compound  space group  system  method  surface energy σ [J/m2]
(110) YAl3N4 surface  P-43m  -  r²SCAN  1.4
Zr4Co4Si7  I4/mmm  (101) surface, no spin  r²SCAN  2.2
fergusonite YNbO4  C2/c  (010) surface  r²SCAN  0.8
(0001) YBi(BO3)2 surface  R-3  -  r²SCAN  0.7
Ti3TaIn2N2  P3m1  (0001) surface  r²SCAN  1.9
Sc5Co  Cmcm  (001) surface  r²SCAN  1.1
wurtzite HgSe  P63mc  (11-20) surface  r2SCAN+rVV10  0.3
(012) Ti3Ru surface  Immm  -  r²SCAN  2.3